formula & symmetry & system & functional & remark & result \\
\hline
system of two uncharged Ni atoms in free space & - & lowest-energy electronic solution found, interaction potential in units of the bare nucleus–nucleus Coulomb energy & scalar-relativistic r2SCAN & not checked against measurements & screening function of the repulsive pair potential at 0.25 Å 0.184; screening function of the repulsive pair potential at 0.3 Å 0.143; screening function of the repulsive pair potential at 0.35 Å 0.114; screening function of the repulsive pair potential at 0.4 Å 0.0894; screening function of the repulsive pair potential at 0.45 Å 0.0686; screening function of the repulsive pair potential at 0.5 Å 0.0531 \\
α-cristobalite SiO$_2$(101) surface with 4.9 single silanol groups per nm² & - & band of the Si-O stretch of OH bonded to Si (mixed with the motion of the slab's own bonds; one mode per cell) at the reacting site before the step O-SiH2I* + H2O → O-SiH2(OH)* + HI (earlier: SiH2I2 binds at O-H and loses I as HI), 1.6 nm² supercell & PBEsol & not checked against measurements; rough, from few k-points & in-plane IR intensity per cell (x + y) 7.8 km/mol \\
gas-phase dissociative ionization e⁻ + ZnCl(dmae) → ZnCl + dmae⁺ (rearranged) + 2 e⁻ & - & dmae: 2-dimethylaminoethoxo & r2SCAN-D4//ωB97X-D3(BJ) & not checked against measurements & minimum energy thermochemically required for the reaction at 0 K 9.12 eV \\
*MoO(C$_6$H$_6$) → *Mo(C$_6$H$_6$) + *O over Mo(321) & - & - & harmonic transition-state theory on rev-vdW-DF2 & this method missed its lab check on barriers; only an estimate, as no saddle converged & log10 of the forward rate coefficient in s⁻¹ at 200 °C 5.3; log10 of the forward rate coefficient in s⁻¹ at 300 °C 6.7; log10 of the forward rate coefficient in s⁻¹ at 400 °C 7.6; common logarithm of the rate constant of the back reaction in s⁻¹ per site, at 300 °C and unit coverages 8.6 \\
the gas-phase dissociation GeH2(C2H4) → GeH2 + C2H4 & - & - & r2SCAN-D4//ωB97X-D3(BJ) & not checked against measurements & D_0 1.01 eV \\
Ru(cyclo[C(CH2CH2)CHCHCHCHCH])(chd) adsorbed on Ru(10-15) & - & chd: 1,3-cyclohexadiene & rev-vdW-DF2 & a bond is so stretched that an adsorbate may be little more than its pieces; some starts fell apart, so it may be short-lived & shortest adsorbate-surface Ru-Ru bond length 2.56 Å; shortest C–Ru bond length between adsorbate and surface 2.13 Å; shortest H–Ru bond length between adsorbate and surface 1.97 Å; maximum C-C bond length within the adsorbate 1.55 Å; max. Ru-C bond length (adsorbate) 2.29 Å; carbon–hydrogen bond length in the adsorbate 1.15 Å \\
gas-phase dissociative electron attachment e⁻ + Rh(dmae)2 → Rh(dmae) + dmae⁻ & - & dmae: 2-dimethylaminoethoxo & PBE0-D3(BJ)//ωB97X-D3(BJ) & not checked against measurements; a ground state's spin is unsure & minimum energy thermochemically required for the reaction at 0 K 3.10 eV \\
gallium monoarsenide & F$\bar{4}$3m & shear displacement of 1/2[1$\bar{1}$0] across the (111) slip plane, shuffle-set slip, ε$_{zz}$ = −3% (z along the slip-plane normal), with the work term for the corresponding constant stress & LDA on r2SCAN geometries & not checked against measurements & unstable stacking fault energy γ$_{usf}$ with relaxation only normal to the slip plane 1208 mJ/m² \\